First-principles data

Crystal & Space group & Theory & Bulk modulus [GPa] \\
\hline
HfAg₂Zn & No. 225 & HSE & 117 \\
Fe₂Co₃Si & No. 164 & SevenNet-l3i5 (machine-learned potential) & 265 \\
TlHI₂ & No. 140 & GGA-PBEsol & 16 \\
Ga₄PN₂Sb & No. 6 & HISS & 113 \\
CaHg3F8 & Pm-3m & GGA-PBEsol & 98 \\
ZnThBr₆ & No. 12 & HSE06+D3(BJ) & 21 \\
TiNb₄CN₄ & No. 156 & GGA-PBEsol & 312 \\
GaAl₃N₃P & No. 38 & GGA-PBEsol & 149 \\
CaAuF5 & P-1 & GGA-PBEsol & 18 \\
Fr2CuAgTiSe4 & C222 & GGA-PBEsol & 29 \\
CsInBiH & No. 156 & PET-MAD-S 1.6 (machine-learned potential) & 21 \\
MnBiSbO₆ & No. 149 & HSE & 118 \\